Computed values

ZrAg2Zn (Fm-3m) by PBE => net magnetization 0.00 Bohr magnetons per atom
AlB2-type tungsten diboride by PBE => net magnetization 0.00 Bohr magnetons per atom
molybdenum disulphide (MoS2) (Cm) by PBE => net magnetization 0.00 Bohr magnetons per atom
CsLi5S3 (P4/nmm) by PBE => net magnetization 0.00 Bohr magnetons per atom
LaCuH (P4/mmm) by r2SCAN => net magnetization 0.08 Bohr magnetons per atom
ordered Cs1.5Na0.5Pb4O9 (C2/m) by r2SCAN+rVV10 => net magnetization 0.00 Bohr magnetons per atom
CsSnBrCl2 (P4/mbm) by HSEsol => net magnetization 0.00 Bohr magnetons per atom
K2BaCrAs2 (C2/m) by r2SCAN => net magnetization 0.67 Bohr magnetons per atom